We ran HSE06 ΔSCF on r2SCAN+rVV10 geometries on an N atom (in C4H13N2OSn; bonded to 2 C and Sn; one of 2 alike) of the adsorbed product of the step O-Sn(NMe2)3* + H2O → O-Sn(NMe2)2(OH)* + HNMe2 (earlier: Sn(NMe2)4 binds at O-H and loses NMe2 as HNMe2) on α-cristobalite SiO2(101) with 4.9 single silanols per nm² (coverage 0.61 per nm²) (remark: not checked against measurements; the product may have lower forms) and found that its core-level N 1s binding-energy shift (relative to N bonded to 2 C and Sn in gaseous Sn(NMe2)4) is 0.83 eV.

We ran r2SCAN ΔSCF on a Pt interstitial defect (Ptᵢ) in beta-silicon nitride (P6₃/m) (charge -2, atom: N with 3 Si at 1.71 to 1.77 Å, 3.0 Å from the defect) (remark: such values missed their lab check) and found that its core-level N 1s binding-energy shift (relative to the same site in the perfect crystal) is -1.31 eV, its core-level N 1s binding-energy shift (relative to the mean over N's sites in the perfect crystal) is -1.20 eV, its initial-state part of the N 1s shift (relative to the same site in the perfect crystal) is -1.06 eV and its final-state (screening) part of the N 1s shift (relative to the same site in the perfect crystal) is -0.25 eV.